Simulation summary

HSE06 on r²SCAN+rVV10 geometries predicts that magnesium- and tin-codoped wurtzite GaN, with 12.5% and 12.5% of cation sites occupied, respectively (zero stress, single Ga36Mg6Sn6N48 SQS, homogeneous polarization switching via the nonpolar h-BN-like phase) has a theoretical bandgap energy (at the transition state) of 1.91 eV.
HSE06 on r²SCAN+rVV10 geometries predicts that rock-salt ZnO co-doped with 8.33 at.% Li and 8.33 at.% Y (cation basis) (unstressed, disorder represented by a single Zn40Li4Y4O48 quasirandom cell) (remark: this method missed its lab check) has a theoretical bandgap energy (counting any defect levels) of 3.19 eV.